Computed values

We ran r2SCAN molecular dynamics on the recoil ejection of Br from the surface of (110)-oriented molybdenum with 4.8 × 10¹⁴ bromine atoms/cm² added to its bare surface (kick along the outward normal to the Br atom, which has 3 Br-Mo bonds to the surface and is outermost, 0.84 nm² cell at 0 K, one trajectory after a recoil of 4.395 eV) (remark: the fragment may still share charge with the slab where its flight was stopped) and found that its magnetic moment within the Br's atomic spheres (at 16.59 fs) is 0.00 μB, its magnetic moment within the Br's atomic spheres (at 35.61 fs) is 0.00 μB, its magnetic moment within the Br's atomic spheres (at 53.97 fs) is 0.00 μB, its magnetic moment within the Br's atomic spheres (at 79.98 fs) is 0.00 μB, its magnetic moment within the Br's atomic spheres (at 111.11 fs) is 0.00 μB and its magnetic moment within the Br's atomic spheres (at 140.53 fs) is 0.00 μB.
When the recoil ejection of Br from the surface of Si(100)-(2×1), with one H on each dimer atom, then modified (H replaced by Br: 5.1 per nm²) (kick along the outward normal to the Br atom, which has 1 Br-Si bond to the surface and is outermost, 1.18 nm² cell at 0 K, one trajectory after a recoil of 4.909 eV) is calculated with r2SCAN molecular dynamics, the magnetic moment within the Br's atomic spheres (at 16.19 fs) is 0.00 μB, the magnetic moment within the Br's atomic spheres (at 33.79 fs) is 0.00 μB, the magnetic moment within the Br's atomic spheres (at 53.59 fs) is 0.00 μB, the magnetic moment within the Br's atomic spheres (at 79.99 fs) is 0.00 μB and the magnetic moment within the Br's atomic spheres (at 117.39 fs) is 0.46 μB.